{"formula": "Pb3SnS4", "sg": "R-3m", "case": "at 4 GPa", "xc": "HSE06", "theoretical minimum direct band gap [eV]": 0.233}
{"formula": "YBiO2I2", "sg": "P4mm", "case": "+2% biaxial strain in the (001) plane", "xc": "LDA", "theoretical minimum direct band gap [eV]": 1.976}
{"formula": "InAl3P3As", "sg": "P3m1", "case": "on the lattice of InGa3P3As", "xc": "LDA", "theoretical minimum direct band gap [eV]": 1.578}
{"formula": "MgCdO2", "sg": "R3m", "xc": "rVV10", "theoretical minimum direct band gap [eV]": 0.612}
{"formula": "Li2RaGeSe4", "sg": "I-42m", "xc": "HSE06", "theoretical minimum direct band gap [eV]": 2.412}
{"formula": "ZnBeSe2", "sg": "I-42d", "case": "+4.5% shear strain between [110] and [001]", "xc": "HSE06", "theoretical minimum direct band gap [eV]": 3.448}
{"formula": "Al3N2P", "sg": "P3m1", "xc": "HISS", "remark": "doubtful", "theoretical minimum direct band gap [eV]": 0.405}
{"formula": "ZrPtS3Te", "sg": "P3m1", "xc": "HSE06+D3(BJ)", "theoretical minimum direct band gap [eV]": 0.888}